When aqueous Ga-O scission with HF₂⁻ as the etching species (GaCl₂(H₂O)-OGa(OH)₂(H₂O) cluster for Ga₂O₃) (extra explicit waters: 3, etchant: 1 M, path: new group binds to the metal first) is calculated with ωB97M-V/SMD//B3LYP-D4 (remark: this method missed its lab check; another path, with a much lower barrier, may be taken instead; the metal has fewer neighbors than in many solids, so may react far more easily than its film; the metal may hold too few waters; ωB97M-V's barriers on metals are below measured ones; forms with a further bridge, which can be much lower, were left out), the gas-phase electronic energy component of the Gibbs free energy of activation at 25 °C is 4.5 kJ/mol, the continuum solvation contribution to the Gibbs energy of activation at 25 °C is 19.4 kJ/mol, the ΔZPVE term in ΔG‡ (25 °C) is 1.4 kJ/mol, the thermal enthalpy correction to ΔG‡ (excluding ZPE) at 25 °C is -3.7 kJ/mol and the −TΔS‡ at 25 °C is 7.9 kJ/mol.
When hydrolysis of the B-O bond in B(OH)₂-OSi(OH)₃ (a borosilicate glass cluster model) by water in aqueous solution (associative mechanism, in pure water, 4 extra water molecules treated explicitly) is calculated with ωB97M-V/SMD//B3LYP-D4 (remark: this method missed its lab check), the gas-phase electronic energy component of the Gibbs free energy of activation at 25 °C is -5.4 kJ/mol, the continuum solvation contribution to the Gibbs energy of activation at 25 °C is 0.0 kJ/mol, the ΔZPVE term in ΔG‡ (25 °C) is 2.8 kJ/mol, the thermal enthalpy correction to ΔG‡ (excluding ZPE) at 25 °C is -6.4 kJ/mol and the −TΔS‡ at 25 °C is 64.9 kJ/mol.
We ran ωB97M-V/SMD//B3LYP-D4 on the oxidation of the Si-C linkage of the cluster Si(OSiH₃)(OH)₂-CH₃, modelling a low-dielectric-constant organosilicate, by aqueous H₂O₂ in the presence of F⁻ (3 additional explicit water molecules, 1 M preassociated etchant, stepwise oxidation) (remark: this method missed its lab check) and found that its gas-phase electronic energy component of the Gibbs free energy of activation at 25 °C is 66.4 kJ/mol, its continuum solvation contribution to the Gibbs energy of activation at 25 °C is 47.4 kJ/mol, its ΔZPVE term in ΔG‡ (25 °C) is -2.8 kJ/mol, its thermal enthalpy correction to ΔG‡ (excluding ZPE) at 25 °C is 0.2 kJ/mol and its −TΔS‡ at 25 °C is 48.2 kJ/mol.
When the aqueous cleavage of the Si-O bond of Si(CH2OH)(OH)2-OSiH3 (a cluster model of a low-k film or a silane's monolayer) by HF with H3O⁺ (3 further explicit waters, etchant at 1 mol/L, its parts already together, associative path) is calculated with ωB97M-V/SMD//B3LYP-D4 (remark: this method missed its lab check), the gas-phase electronic energy component of the Gibbs free energy of activation at 25 °C is -43.1 kJ/mol, the continuum solvation contribution to the Gibbs energy of activation at 25 °C is 17.0 kJ/mol, the ΔZPVE term in ΔG‡ (25 °C) is 15.0 kJ/mol, the thermal enthalpy correction to ΔG‡ (excluding ZPE) at 25 °C is -3.9 kJ/mol and the −TΔS‡ at 25 °C is 62.4 kJ/mol.
We ran ωB97M-V/SMD//B3LYP-D4 on the HF-induced splitting of the Si–N bond in a water-solvated silicon nitride cluster (Si(OH)₃-NH₂) (microsolvated by 6 extra waters, 1 mol/L etchant, associative route) (remark: this method missed its lab check; ωB97M-V's Si-N barriers are far below those from measured etch rates) and found that its gas-phase electronic energy component of the Gibbs free energy of activation at 25 °C is 36.2 kJ/mol, its continuum solvation contribution to the Gibbs energy of activation at 25 °C is -12.1 kJ/mol, its ΔZPVE term in ΔG‡ (25 °C) is 2.2 kJ/mol, its thermal enthalpy correction to ΔG‡ (excluding ZPE) at 25 °C is -2.6 kJ/mol and its −TΔS‡ at 25 °C is 5.8 kJ/mol.
We ran ωB97M-V/SMD//B3LYP-D4 on the reaction Ge(GeH₃)(SiH₃)₂-H + F⁻ (Ge-H cleavage, aqueous, SiGe cluster model) (3 additional explicit water molecules, 1 M etchant, direct pathway without adduct formation) (remark: this method missed its lab check; ωB97M-V's barriers for Ge and SiGe are far above those from measured etch rates) and found that its gas-phase electronic energy component of the Gibbs free energy of activation at 25 °C is 103.6 kJ/mol, its continuum solvation contribution to the Gibbs energy of activation at 25 °C is 23.4 kJ/mol, its ΔZPVE term in ΔG‡ (25 °C) is -0.4 kJ/mol, its thermal enthalpy correction to ΔG‡ (excluding ZPE) at 25 °C is 1.3 kJ/mol and its −TΔS‡ at 25 °C is 53.5 kJ/mol.
We ran ωB97M-V/SMD//B3LYP-D4 on the aqueous oxidation of the Ge-H bond of Ge(GeH3)3-H (a cluster model of germanium) by H2O2 with F⁻ (1 mol dm⁻³ preassociated etchant, 3 further water molecules treated explicitly, oxidation in one elementary step) (remark: this method missed its lab check; B3LYP-D4 and ωB97M-V disagree, so the saddle may be misplaced; probably too high, as this functional overestimates saddles with a long O-O bond; ωB97M-V's barriers for Ge and SiGe are far above those from measured etch rates) and found that its gas-phase electronic energy component of the Gibbs free energy of activation at 25 °C is 113.5 kJ/mol, its continuum solvation contribution to the Gibbs energy of activation at 25 °C is 4.4 kJ/mol, its ΔZPVE term in ΔG‡ (25 °C) is -9.2 kJ/mol, its thermal enthalpy correction to ΔG‡ (excluding ZPE) at 25 °C is 4.7 kJ/mol and its −TΔS‡ at 25 °C is 43.1 kJ/mol.
When the aqueous cleavage of the Si-O bond of Si(CH2CH2CF3)(CH3)2-OSiH3 (a cluster model of a silylated oxide or low-k film) by H3PO4 (3 further explicit waters, etchant at 1 mol/L, direct path with no adduct) is calculated with ωB97M-V/SMD//B3LYP-D4 (remark: this method missed its lab check), the gas-phase electronic energy component of the Gibbs free energy of activation at 25 °C is -25.4 kJ/mol, the continuum solvation contribution to the Gibbs energy of activation at 25 °C is 65.5 kJ/mol, the ΔZPVE term in ΔG‡ (25 °C) is 2.2 kJ/mol, the thermal enthalpy correction to ΔG‡ (excluding ZPE) at 25 °C is -1.8 kJ/mol and the −TΔS‡ at 25 °C is 63.7 kJ/mol.
When the aqueous cleavage of the Sn-O bond of Sn(CH3)2(OH)-OSn(OH)2CH3 (a cluster model of a tin-oxo resist) by F⁻ (extra explicit waters: 3, etchant: 1 M, path: new group binds to the metal first) is calculated with ωB97M-V/SMD//B3LYP-D4 (remark: this method missed its lab check; rough, as its top isn't a saddle; the metal has fewer neighbors than in many solids, so may react far more easily than its film; the metal may hold too few waters; ωB97M-V's barriers on metals are below measured ones; forms with a further bridge, which can be much lower, were left out), the gas-phase electronic energy component of the Gibbs free energy of activation at 25 °C is 34.0 kJ/mol, the continuum solvation contribution to the Gibbs energy of activation at 25 °C is 4.4 kJ/mol, the ΔZPVE term in ΔG‡ (25 °C) is -8.4 kJ/mol, the thermal enthalpy correction to ΔG‡ (excluding ZPE) at 25 °C is 2.3 kJ/mol and the −TΔS‡ at 25 °C is -6.0 kJ/mol.
When the reaction of Si(NH₂)₂(OH)-NH₂ (Si3N4 cluster model) with two HF in water to break the Si–N bond (3 more waters included explicitly, 1 mol dm⁻³ etchant with its components already associated, proceeds associatively) is calculated with ωB97M-V/SMD//B3LYP-D4 (remark: this method missed its lab check; ωB97M-V's Si-N barriers are far below those from measured etch rates), the gas-phase electronic energy component of the Gibbs free energy of activation at 25 °C is 35.8 kJ/mol, the continuum solvation contribution to the Gibbs energy of activation at 25 °C is 23.2 kJ/mol, the ΔZPVE term in ΔG‡ (25 °C) is -12.6 kJ/mol, the thermal enthalpy correction to ΔG‡ (excluding ZPE) at 25 °C is 0.1 kJ/mol and the −TΔS‡ at 25 °C is 1.1 kJ/mol.
We ran ωB97M-V/SMD//B3LYP-D4 on the HF-mediated aqueous cleavage, with H₃O⁺, of the Si-Si bond of SiH₂-Si on a cage edge, in a ten-atom silicon cluster model capped with H mimicking a (100) face (adduct-free direct pathway, 1 M etchant as a preformed complex, 3 added explicit waters) (remark: this method missed its lab check) and found that its gas-phase electronic energy component of the Gibbs free energy of activation at 25 °C is 123.5 kJ/mol, its continuum solvation contribution to the Gibbs energy of activation at 25 °C is -53.4 kJ/mol, its ΔZPVE term in ΔG‡ (25 °C) is 3.9 kJ/mol, its thermal enthalpy correction to ΔG‡ (excluding ZPE) at 25 °C is 1.5 kJ/mol and its −TΔS‡ at 25 °C is 53.5 kJ/mol.
We ran ωB97M-V/SMD//B3LYP-D4 on hydrolysis of the Ge–Si bond in the SiGe cluster model Ge(SiH₃)(OH)₂-SiH₃ by H2O in aqueous solution (associative mechanism, in pure water, 4 extra water molecules treated explicitly) (remark: this method missed its lab check; ωB97M-V's barriers for Ge and SiGe are far above those from measured etch rates) and found that its gas-phase electronic energy component of the Gibbs free energy of activation at 25 °C is 110.7 kJ/mol, its continuum solvation contribution to the Gibbs energy of activation at 25 °C is 2.0 kJ/mol, its ΔZPVE term in ΔG‡ (25 °C) is -9.5 kJ/mol, its thermal enthalpy correction to ΔG‡ (excluding ZPE) at 25 °C is -4.5 kJ/mol and its −TΔS‡ at 25 °C is 58.6 kJ/mol.
When the aqueous oxidation of the Si-H bond of SiH(NH2)2-H (a cluster model of hydrogen-rich nitride or polysilazane) by H2O2 (3 further explicit waters, etchant at 1 mol/L, multistep oxidation) is calculated with ωB97M-V/SMD//B3LYP-D4 (remark: this method missed its lab check), the gas-phase electronic energy component of the Gibbs free energy of activation at 25 °C is -4.0 kJ/mol, the continuum solvation contribution to the Gibbs energy of activation at 25 °C is 14.5 kJ/mol, the ΔZPVE term in ΔG‡ (25 °C) is 3.3 kJ/mol, the thermal enthalpy correction to ΔG‡ (excluding ZPE) at 25 °C is -5.4 kJ/mol and the −TΔS‡ at 25 °C is 58.3 kJ/mol.
When the aqueous cleavage of the Si-C bond of Si(OH)3-CF3 (a cluster model of a low-k film, as made or after a plasma) by HF2⁻ (3 further explicit waters, etchant at 1 mol/L, associative path) is calculated with ωB97M-V/SMD//B3LYP-D4 (remark: this method missed its lab check), the gas-phase electronic energy component of the Gibbs free energy of activation at 25 °C is 80.6 kJ/mol, the continuum solvation contribution to the Gibbs energy of activation at 25 °C is 5.0 kJ/mol, the ΔZPVE term in ΔG‡ (25 °C) is -11.9 kJ/mol, the thermal enthalpy correction to ΔG‡ (excluding ZPE) at 25 °C is 1.2 kJ/mol and the −TΔS‡ at 25 °C is -7.9 kJ/mol.
When the aqueous oxidation of the Si-H bond of Si-H at a corner of a ten-atom cage cut from silicon and capped with H, as on a (111) face (a cluster model of silicon) by peracetic acid with HF (1 mol dm⁻³ preassociated etchant, 3 further water molecules treated explicitly, oxidation in one elementary step) is calculated with ωB97M-V/SMD//B3LYP-D4 (remark: this method missed its lab check), the gas-phase electronic energy component of the Gibbs free energy of activation at 25 °C is 92.5 kJ/mol, the continuum solvation contribution to the Gibbs energy of activation at 25 °C is -5.4 kJ/mol, the ΔZPVE term in ΔG‡ (25 °C) is -5.7 kJ/mol, the thermal enthalpy correction to ΔG‡ (excluding ZPE) at 25 °C is 3.4 kJ/mol and the −TΔS‡ at 25 °C is 50.0 kJ/mol.
We ran ωB97M-V/SMD//B3LYP-D4 on Si-O bond breaking in SiF₃-OSi(CH₃)₃ by water attack in aqueous solution, as a cluster model of a silylated oxide or low-k film (associative mechanism, in pure water, 3 extra water molecules treated explicitly) (remark: this method missed its lab check) and found that its gas-phase electronic energy component of the Gibbs free energy of activation at 25 °C is 6.7 kJ/mol, its continuum solvation contribution to the Gibbs energy of activation at 25 °C is -20.9 kJ/mol, its ΔZPVE term in ΔG‡ (25 °C) is 7.3 kJ/mol, its thermal enthalpy correction to ΔG‡ (excluding ZPE) at 25 °C is -1.3 kJ/mol and its −TΔS‡ at 25 °C is 49.3 kJ/mol.
We ran ωB97M-V/SMD//B3LYP-D4 on H₃O⁺-mediated Sn–O bond hydrolysis in Sn(OH)F₂–OSn(OH)₃ (SnO₂ cluster model) in aqueous solution (3 additional explicit water molecules, 1 M etchant, hydrolysis) (remark: this method missed its lab check; the metal has fewer neighbors than in many solids, so may react far more easily than its film; the metal may hold too few waters; ωB97M-V's barriers on metals are below measured ones; forms with a further bridge, which can be much lower, were left out) and found that its gas-phase electronic energy component of the Gibbs free energy of activation at 25 °C is 132.2 kJ/mol, its continuum solvation contribution to the Gibbs energy of activation at 25 °C is -73.5 kJ/mol, its ΔZPVE term in ΔG‡ (25 °C) is 1.4 kJ/mol, its thermal enthalpy correction to ΔG‡ (excluding ZPE) at 25 °C is -2.4 kJ/mol and its −TΔS‡ at 25 °C is 4.7 kJ/mol.
We ran ωB97M-V/SMD//B3LYP-D4 on aqueous In-P scission with OH⁻ as the etching species (In(OH)₂(H₂O)-PH₂ cluster for InP) (2 additional explicit water molecules, 1 M etchant, hydrolysis) (remark: this method missed its lab check; the metal has fewer neighbors than in many solids, so may react far more easily than its film; the metal may hold too few waters; ωB97M-V's barriers on metals are below measured ones) and found that its gas-phase electronic energy component of the Gibbs free energy of activation at 25 °C is 116.7 kJ/mol, its continuum solvation contribution to the Gibbs energy of activation at 25 °C is -7.7 kJ/mol, its ΔZPVE term in ΔG‡ (25 °C) is -5.6 kJ/mol, its thermal enthalpy correction to ΔG‡ (excluding ZPE) at 25 °C is 0.3 kJ/mol and its −TΔS‡ at 25 °C is 0.0 kJ/mol.
We ran ωB97M-V/SMD//B3LYP-D4 on HF attack with H₃O⁺ on the Ge-Ge bond of GeH(GeH₃)₂-GeH₃ in aqueous solution (germanium cluster model) (3 additional explicit waters, 1 M preassociated etchant, dissociative mechanism) (remark: this method missed its lab check; ωB97M-V's barriers for Ge and SiGe are far above those from measured etch rates) and found that its gas-phase electronic energy component of the Gibbs free energy of activation at 25 °C is 85.8 kJ/mol, its continuum solvation contribution to the Gibbs energy of activation at 25 °C is 39.3 kJ/mol, its ΔZPVE term in ΔG‡ (25 °C) is -2.6 kJ/mol, its thermal enthalpy correction to ΔG‡ (excluding ZPE) at 25 °C is 4.3 kJ/mol and its −TΔS‡ at 25 °C is 46.6 kJ/mol.
When the aqueous cleavage of the Si-H bond of SiH(NH2)2-H (a cluster model of hydrogen-rich nitride or polysilazane) by HF (3 further explicit waters, etchant at 1 mol/L, associative path) is calculated with ωB97M-V/SMD//B3LYP-D4 (remark: this method missed its lab check; probably overstates the barrier, as another protonated group would leave first), the gas-phase electronic energy component of the Gibbs free energy of activation at 25 °C is 125.9 kJ/mol, the continuum solvation contribution to the Gibbs energy of activation at 25 °C is -28.5 kJ/mol, the ΔZPVE term in ΔG‡ (25 °C) is -15.2 kJ/mol, the thermal enthalpy correction to ΔG‡ (excluding ZPE) at 25 °C is -0.7 kJ/mol and the −TΔS‡ at 25 °C is 1.7 kJ/mol.
When the NH₃-assisted aqueous reaction Si(NH₂)₂(OH)-OSiH₃ + H2O (Si–O cleavage, Si oxynitride cluster model) (microsolvated by 3 extra waters, 1 mol/L etchant, associative route) is calculated with ωB97M-V/SMD//B3LYP-D4 (remark: this method missed its lab check; probably overstates the barrier, as another protonated group would leave first), the gas-phase electronic energy component of the Gibbs free energy of activation at 25 °C is 37.4 kJ/mol, the continuum solvation contribution to the Gibbs energy of activation at 25 °C is 21.0 kJ/mol, the ΔZPVE term in ΔG‡ (25 °C) is 1.6 kJ/mol, the thermal enthalpy correction to ΔG‡ (excluding ZPE) at 25 °C is -7.9 kJ/mol and the −TΔS‡ at 25 °C is 20.9 kJ/mol.
We ran ωB97M-V/SMD//B3LYP-D4 on Si-H cleavage by HF(aq) in SiH₂(OH)-H (microsolvated by 3 extra waters, 1 mol/L etchant, associative route) (remark: this method missed its lab check) and found that its gas-phase electronic energy component of the Gibbs free energy of activation at 25 °C is 28.7 kJ/mol, its continuum solvation contribution to the Gibbs energy of activation at 25 °C is -6.3 kJ/mol, its ΔZPVE term in ΔG‡ (25 °C) is 1.0 kJ/mol, its thermal enthalpy correction to ΔG‡ (excluding ZPE) at 25 °C is -0.2 kJ/mol and its −TΔS‡ at 25 °C is 41.0 kJ/mol.
When the oxidative attack of the ClO⁻ ion in water on the Si–Si bond of SiHF-Si at a (100)-type edge of the hydrogen-terminated Si10 cage model of silicon (explicit solvation by 3 extra waters, 1 molar etchant, oxidation in more than one elementary step) is calculated with ωB97M-V/SMD//B3LYP-D4 (remark: this method missed its lab check; only the oxidant's O transfer was searched, and its Cl transfer may be much faster), the gas-phase electronic energy component of the Gibbs free energy of activation at 25 °C is -99.6 kJ/mol, the continuum solvation contribution to the Gibbs energy of activation at 25 °C is 62.1 kJ/mol, the ΔZPVE term in ΔG‡ (25 °C) is 11.7 kJ/mol, the thermal enthalpy correction to ΔG‡ (excluding ZPE) at 25 °C is -3.2 kJ/mol and the −TΔS‡ at 25 °C is 65.8 kJ/mol.
We ran ωB97M-V/SMD//B3LYP-D4 on the combined attack of H₃PO₄ and H₃O⁺ on a Si(CH₂SiH₃)(OH)₂-NHSiH₃ cluster representing SiCN with Si–N bond rupture in aqueous medium (3 more waters included explicitly, 1 mol dm⁻³ etchant with its components already associated, proceeds associatively) (remark: this method missed its lab check; ωB97M-V's Si-N barriers are far below those from measured etch rates) and found that its gas-phase electronic energy component of the Gibbs free energy of activation at 25 °C is -61.5 kJ/mol, its continuum solvation contribution to the Gibbs energy of activation at 25 °C is 11.7 kJ/mol, its ΔZPVE term in ΔG‡ (25 °C) is 28.5 kJ/mol, its thermal enthalpy correction to ΔG‡ (excluding ZPE) at 25 °C is -6.6 kJ/mol and its −TΔS‡ at 25 °C is 71.7 kJ/mol.